Computed values

[HSE06] gallium phosphide (GaP), As substituting for Ga (AsGa), charge -1, spin 1/2, about C3v symmetry, nucleus: P with 3 Ga at 2.33 to 2.35 Å and 1 As at 2.42 Å, 2.42 Å from the atom with the most spin, mean of 3 alike (remark: the isotropic part lacks core polarization): smallest-magnitude principal value of the ³¹P hyperfine tensor = 67.9 MHz, median-magnitude eigenvalue of A(³¹P) = 68.8 MHz, ³¹P A-tensor principal component of greatest magnitude = 193 MHz